Ru(0001) with a quarter monolayer of atomic oxygen adsorbed at hcp hollows in a (2×2) arrangement, Ru atom (bonded to 7 C, and to 3 Ru of the surface) of intact adsorbed tricarbonyl(1,3-cyclohexadiene)ruthenium, adsorption density 0.99 nm⁻²; RPBE ΔSCF on r2SCAN+rVV10 geometries (remark: its lab check passed, but had no case like this; less sure for a transition metal in a compound); core-level Ru 3d5/2 binding energy (from the Fermi level, calibrated to one measured line): 280.68 eV; core-level Ru 3d5/2 binding-energy shift (relative to the substrate's own line): 0.69 eV